| formula | space group | system | functional | remark | result |
|---|---|---|---|---|---|
| Ta | Im-3m | randomly placed Al atoms on Ta sites, 3.0 per 100 lattice sites | GGA-PBEsol | - | typical spacing from one aluminum atom to the closest other aluminum atom 4.72 Å; typical separation of Al from its nearest Ta neighbour 2.84 Å; typical spacing from one tantalum atom to the closest other tantalum atom 2.82 Å |
| amorphous IrAl | - | melt-quenched | GGA-PBEsol | a learned potential made the glass | representative Al-to-nearest-Al distance 2.71 Å; typical Al-to-nearest-Ir distance 2.47 Å; representative Ir-to-nearest-Ir distance 2.71 Å |